## NiNbAs [Pnma, no. 62], (210)-oriented surface, outermost layer As, subsurface Nb
r²SCAN results
isotropic surface stress f (tensile positive): 3.3 N/m

## Ti4MgN5 [Immm, no. 71], (010)-oriented surface, outermost layer Ti4MgN5, subsurface Ti4MgN5
r²SCAN results
isotropic surface stress f (tensile positive): 3.8 N/m

## CuLaSi [P6_3/mmc, no. 194], (10-10)-oriented surface, outermost layer a half-occupied layer of La, subsurface CuSi
r²SCAN results
isotropic surface stress f (tensile positive): 0.0 N/m

## NbHf2Si2 [P4/mbm, no. 127], (100)-oriented surface, outermost layer a half-occupied layer of Nb, subsurface Si
r²SCAN results
isotropic surface stress f (tensile positive): 1.7 N/m

## GaAuV [P4/nmm, no. 129], (100)-oriented surface, outermost layer GaAuV, subsurface GaAuV
r²SCAN results
isotropic surface stress f (tensile positive): 0.9 N/m

## RhBi3 [Pnma], (100) surface, ending in Bi over RhBi
r2SCAN+rVV10 results
isotropic surface stress f (tensile positive): 0.4 N/m

## SrGa2Sb2 [R-3m], (10-11) surface, ending in Ga over Sb
r2SCAN+rVV10 results
isotropic surface stress f (tensile positive): 1.2 N/m

## SnHgAg2Te2Se2 [C2, no. 5], (100)-oriented surface, outermost layer a half-occupied layer of Ag, subsurface Te
r2SCAN+rVV10 results
isotropic surface stress f (tensile positive): 0.4 N/m

## Sr2CeO4 (distrontium cerate) [Pbam, no. 55], (010)-oriented surface, outermost layer O, subsurface Sr
r²SCAN results
isotropic surface stress f (tensile positive): -0.8 N/m

## Ru2LaSi2 [I4/mmm, no. 139], (101)-oriented surface, outermost layer Si, subsurface Ru
r²SCAN results
isotropic surface stress f (tensile positive): 1.4 N/m

## FeCu2Ba2F12 [P-1, no. 2], (1-10)-oriented surface, outermost layer F, subsurface F
r²SCAN results
isotropic surface stress f (tensile positive): 1.0 N/m

## V2Te9 [C2/c], (010) surface, ending in 3 Te over 2 Te
r2SCAN+rVV10 results
isotropic surface stress f (tensile positive): 0.0 N/m